{"formula": "Ga1 Ir2 Ti1", "sg": "Fm3̄m", "xc": "DFT (PBEsol)", "V/N [Å³ per atom]": 14.2}
{"formula": "Mn1 Se4 Ti2", "sg": "C2/m", "case": "two-up, one-down spin sequence", "xc": "AM05", "highest spin moment of any atom [Bohr magnetons]": 3.568, "energy relative to the ferromagnetically initialized state [meV per Mn atom]": 24.65}
{"formula": "Fe3 In1 Sn2", "sg": "P6/mmm", "case": "at p = 16 GPa", "xc": "DFT (PBEsol)", "magnetic moment [Bohr magnetons per atom]": 0.00}
{"formula": "Fe1 Mo2 Pt9", "sg": "P4/mmm", "xc": "PET-OMat-S (machine-learned potential)", "remark": "without LO-TO splitting", "highest Γ-point phonon frequency [cm^-1]": 187}
{"formula": "Cd2 S1 Sn1 Te2", "sg": "Imm2", "xc": "PET-MAD-S 1.6 (machine-learned potential)", "remark": "without LO-TO splitting", "highest Γ-point phonon frequency [cm^-1]": 177}
{"formula": "Ni1 Ti1 Y1", "sg": "Pnma", "xc": "DFT (PBEsol)", "B0 [GPa]": 94}
{"formula": "C3 Nb2", "sg": "Cmcm", "case": "with the lattice vectors of Nb₂B₃", "xc": "r2SCAN meta-GGA", "mean nearest-neighbour (NN) spacing [angstrom]": 1.841, "average distance from the C site to the atoms in its nearest-neighbour shell [angstrom]": 1.900}
{"formula": "Ag1 Ca2 Lu1 Te4", "sg": "P2/m", "xc": "HSE06 hybrid DFT", "computed energy gap [eV]": 1.28}